[HSE06] near-interface N_O in an a-HfO₂/a-InGaZn₄O₇ stack, d_int = 2.7 Å (in a-InGaZn₄O₇, from interface #1) (remark: one site in one model; a metastable level; the glass itself may hold the carrier; includes a wider rearrangement of the stack; an unsure charge correction; its depth differs with its charge; this method missed its lab check): transition level above valence band of amorphous InGaZn4O7 (+4/+3) = 2.35 eV
[HSE06] near-interface N_O in an a-Al₂O₃/a-InGaZn₄O₇ stack, at a depth of 1.0 Å in amorphous InGaZn₄O₇ from interface 1, with 1 Al, 2 Ga and 1 Zn nearest neighbors (remark: one site in one model; a metastable level; the glass itself may hold the carrier; includes a wider rearrangement of the stack; not converged with the cell's size; this method missed its lab check): transition level above valence band of amorphous InGaZn4O7 (+4/+3) = 0.74 eV, transition level below conduction band of amorphous InGaZn4O7 (+4/+3) = 1.73 eV, transition level above valence band of amorphous Al2O3 (+4/+3) = 0.57 eV, transition level below conduction band of amorphous Al2O3 (+4/+3) = 4.87 eV